Calculated properties

crystal, space group, functional, formation energy [eV/atom]
Rb2HgO2, I4/mmm, MACE-MPA-0 (machine-learned potential), -1.14